Simulation summary

aluminium niobate (F-43m, cubic), at 8 GPa
functional: GGA-PBEsol
volume per atom: 22.0 Å³/atom

In3AlP3Sb (Cm, monoclinic)
functional: DD-r²SCANH
theoretical minimum direct band gap: 0.928 eV

RbSc2Br7 (rubidium scandium bromide) (Cmmm, orthorhombic)
functional: GGA-PBEsol
volume per atom: 30.7 Å³/atom

Ir-Pt-Al compound IrPt2Al2 (P-3m1, trigonal), at 5 GPa
functional: vdW-DF-cx
volume per atom: 14.9 Å³/atom

MgZnPb2As4 (magnesium zinc lead arsenide) (I-4, tetragonal), +2.4% uniaxial strain along [100], other dimensions held
functional: r²SCAN
mean nearest-neighbour (NN) spacing: 2.574 Å
minimum first-shell distance around Mg: 2.632 Å
longest Mg bond length in the first coordination shell: 2.634 Å

Ca-La-Zn compound CaLa2Zn (P4/mmm, tetragonal), -1.6% biaxial strain in the (100) plane
functional: HSE06
near-Fermi-level density of states (DOS, window half-width ≈ 0.2 eV): 0.656 states/eV per atom
energy relative to the unstrained structure: 2.753 meV per atom
avg. in-plane stress (+ = tension): -0.838 GPa

Pb6CdS7 (lead cadmium sulfide) (I4/mmm, tetragonal)
functional: PET-OMAD-S (machine-learned potential)
compression modulus: 50 GPa

Al2PbBr6 (R3)
functional: r²SCAN+D3(BJ)
lowest zone-center optical phonon frequency (negative if imaginary): 24.12 cm-1

Ti4AlSiC2 (P-6m2, hexagonal)
functional: r²SCAN
volume per atom: 13.4 Å³/atom

Ba3Lu4O9 (barium lutetium oxide) (R32, rhombohedral)
functional: SevenNet-0 (machine-learned potential)
stiffness matrix element C44: 41.71 GPa
Poisson's ratio (Voigt–Reuss–Hill average): 0.284
aggregate compressional wave velocity V_P: 4.773 km/s
transverse acoustic velocity v_T in polycrystalline form: 2.621 km/s
Debye temperature Θ_D from the average sound velocity: 342.4 K

ordered Sn0.5Ge0.5O2 (Cmmm, orthorhombic), +3% biaxial strain in the (001) plane
functional: GW (G0W0@HSE06)
theoretical band gap: 3.29 eV

WV3S8 (tungsten vanadium sulfide) (P-6m2, hexagonal)
functional: HSE06+D3(BJ)
theoretical band gap: 0.00 eV

InAu2Bi (Pm), at 2 GPa
functional: LDA
theoretical band gap: 0.00 eV

Ir-Pd-Zn compound Ir2PdZn4 (I4/mmm, tetragonal)
functional: HSE06
theoretical band gap: 0.00 eV

MgZn4S3Te2 (Imm2, orthorhombic), -2% uniaxial strain along [100]
functional: GGA-PBEsol
remark: without LO-TO splitting
maximum zone-center phonon frequency (no LO-TO splitting): 354 cm-1

La-Ag-Mg-Al compound LaAgMgAl4 (P4/mmm, tetragonal)
functional: GGA-PBEsol
compression modulus: 68 GPa

ordered ZrSe0.75S1.25 (Cm, monoclinic)
functional: optB88-vdW
remark: doubtful: it includes the strain energy of another functional's geometry
E_f: -1.63 eV atom⁻¹

Mo-W-Ir-Cu compound MoW3Ir2Cu2 (C222, orthorhombic)
functional: r²SCAN
avg. distance from Mo to its 12 NNs: 2.730 Å

Sr-Au-Zn-Ga compound SrAuZn2Ga (Imm2, orthorhombic)
functional: OFR2
volume per atom: 20.2 Å³/atom

HfZnAl2 (Cmmm)
functional: r²SCAN
cell length a: 5.719 Å
cell parameter along the b axis: 5.722 Å
unit-cell edge length c: 3.996 Å
calculated density: 7.565 g cm⁻³
mean nearest-neighbour (NN) spacing: 2.843 Å
avg. distance from Hf to its 12 NNs: 2.849 Å

ZnLaAg2 (R-3m)
functional: SCAN+rVV10
E_f: -0.25 eV atom⁻¹

KBrF2 (P63/mmc), on the lattice of RbBrF2
functional: PBE0-1/3+SOC
remark: without LO-TO splitting
maximum zone-center phonon frequency (no LO-TO splitting): 508 cm-1

ScAgCuIn (F-43m)
functional: GGA-PBEsol
stiffness matrix element C44: 66.52 GPa
Poisson's ratio (Voigt–Reuss–Hill average): 0.345

Heusler MnFe2Ga
functional: GGA-PBEsol
remark: not the ground state
volume per atom: 11.0 Å³/atom

BaTiAs2 (barium titanium arsenide) (P63/mmc, hexagonal), +1.2% biaxial strain in the (0001) plane
functional: SevenNet-0 (machine-learned potential)
remark: without LO-TO splitting
maximum zone-center phonon frequency (no LO-TO splitting): 219 cm-1

ordered In0.5Al0.5P (P-4m2, tetragonal), -1.5% biaxial strain in the (100) plane
functional: r²SCANh
theoretical band gap: 2.06 eV
experiment: In0.5Al0.5P (alloy, F-43m): smallest direct gap 2.61 eV (film, 6e+17 carriers per cm³, p-type cladding layer in laser structure, photoreflectance)

FeI4 (iron iodide) (Cmmm, orthorhombic)
functional: SCAN+rVV10
near-Fermi-level density of states (DOS, window half-width ≈ 0.4 eV): 0.909 states/eV per atom
largest on-site spin moment: 3.467 μB

RuCoPbO6 (P312)
functional: LDA+U
net magnetization: 0.09 μB per atom

Sr-Zr-Au-Zn compound SrZrAu2Zn2 (P-3m1, trigonal)
functional: r²SCAN+SOC
E_f: -0.60 eV atom⁻¹

ZrSe (zirconium selenide) (P4/nmm, tetragonal), on the lattice of ZrS
functional: optB88-vdW
theoretical band gap: 0.00 eV

HfTi2C2 (hafnium titanium carbide) (R-3m, rhombohedral)
functional: LAK
theoretical band gap: 0.00 eV

Mg2Pb2SnS5 (magnesium lead tin sulfide) (R3m, rhombohedral), +1.2% uniaxial strain along [0001]
functional: r²SCAN+rVV10+SOC
energy relative to the unstrained structure: 0.804 meV per atom
stress along the uniaxial loading direction (positive for tension): 0.978 GPa